Formula	Space group	System	Method	Work function Φ [eV]
BaNi2Ge2 (barium nickel germanide)	I4/mmm	(001)-oriented surface, nonmagnetic calculation	DFT-PBE	1.41
AcTlSi (actinium thallium silicide)	Imma	(015)-oriented surface	DFT (r2SCAN)	3.60